Computed values

We ran EAM (force field) on the (110) surface of NiFe [P4/nmm] (7.0 Å film) and found that its γ_surf is 1.83 J m-2.

When the (110) surface of L10 FePt [P4/mmm] (5.7 Å film) is calculated with PBEsol, the γ_surf is 2.55 J m-2.

We ran optB88-vdW on the rhombohedral Al5In2 (11-20) surface [R-3m] (slab thickness = 4.6 Å) (remark: doubtful: it includes the strain energy of another functional's geometry) and found that its γ_surf is 0.65 J m-2.

We ran PET-OMat-S (machine-learned potential) on the (001) facet of clausthalite (PbSe) (slab thickness = 12.2 Å) and found that its γ_surf is 0.13 J m-2.

When the trigonal NiFeMn (11-20) surface [P3m1] (slab thickness = 3.6 Å) is calculated with PBEsol (remark: doubtful), the γ_surf is 3.23 J m-2.

We ran PBEsol on the theta-CuAl2 (101) surface (slab thickness = 9.4 Å) and found that its γ_surf is 1.33 J m-2.

When the trigonal MoW2 (10-10) surface [P-3m1] (slab thickness = 15.4 Å) is calculated with PBEsol, the γ_surf is 3.70 J m-2.

We ran r2SCAN on the alpha-Zr (10-10) surface [P63/mmc] (slab thickness = 8.3 Å) (remark: doubtful: it includes the strain energy of another functional's geometry) and found that its γ_surf is 2.00 J m-2. Experimentally, Zr (α (hcp), P63/mmc) has a mean surface energy of 1.9 J/m².

We ran r2SCAN on the (10-10) surface of In6PN5 [P31m] (5.5 Å film) and found that its γ_surf is 1.43 J m-2.

When the orthorhombic Al3Hf2 (100) surface [Fdd2] (slab thickness = 7.1 Å) is calculated with LDA (remark: doubtful: it includes the strain energy of another functional's geometry), the γ_surf is 2.11 J m-2.

When the cubic AgAl3 (111) surface [Pm-3m] (slab thickness = 18.8 Å) is calculated with PET-MAD-S 1.6 (machine-learned potential), the γ_surf is 0.85 J m-2.

When the cotunnite-type SrH2 (001) surface (slab thickness = 10.8 Å) is calculated with RPBE (remark: doubtful: it includes the strain energy of another functional's geometry), the γ_surf is 0.43 J m-2.

We ran PET-MAD-S 1.6 (machine-learned potential) on the (100) surface of TiW2 [C2/m] (15.7 Å film) and found that its γ_surf is 3.31 J m-2.

We ran SevenNet-l3i5 (machine-learned potential) on the alpha-GaN (10-10) surface (slab thickness = 5.5 Å) and found that its γ_surf is 1.40 J m-2.

When the L12 Pd3Fe (111) surface [Pm-3m] (slab thickness = 9.0 Å) is calculated with LDA (VWN) (remark: doubtful: it includes the strain energy of another functional's geometry), the γ_surf is 1.93 J m-2.

When the TiO2-II (100) surface [Pbcn] (slab thickness = 6.8 Å) is calculated with MACE-MPA-0 (machine-learned potential), the γ_surf is 0.99 J m-2. As measured, TiO2 (rutile, P42/mnm) has a mean surface energy of 2.2 J/m² (anhydrous surface).

We ran PBEsol on the vacancy-ordered double perovskite SnRb2Br6 (111) surface (slab thickness = 18.4 Å) and found that its γ_surf is 0.06 J m-2.

We ran SevenNet-l3i5+D3(BJ) (machine-learned potential) on the rhombohedral ordered Mg0.5Zn0.5O (11-20) surface [R-3m] (slab thickness = 7.5 Å) and found that its γ_surf is 2.14 J m-2.

When the trigonal WTiN (11-20) surface [P3m1] (slab thickness = 6.0 Å) is calculated with PET-MAD-S 1.6 (machine-learned potential), the γ_surf is 2.93 J m-2.

When the orthorhombic ordered W0.5Mo0.5 (010) surface [Cmmm] (slab thickness = 4.5 Å) is calculated with r2SCAN+rVV10 (remark: doubtful: it includes the strain energy of another functional's geometry), the γ_surf is 3.43 J m-2.

We ran PET-OMAD-S (machine-learned potential) on the orthorhombic Mo2WSi6 (001) surface [C222] (slab thickness = 13.1 Å) and found that its γ_surf is 1.83 J m-2.

We ran revPBE on the ilmenite-type TiCdO3 (10-11) surface (slab thickness = 4.3 Å) (remark: doubtful: it includes the strain energy of another functional's geometry) and found that its γ_surf is 0.81 J m-2.

We ran MACE-MPA-0 (machine-learned potential) on the orthorhombic NiGe (001) surface (slab thickness = 5.7 Å) and found that its γ_surf is 1.21 J m-2.

We ran MACE-MPA-0 (machine-learned potential) on the B1 ZnO (001) surface (slab thickness = 10.8 Å) and found that its γ_surf is 0.67 J m-2.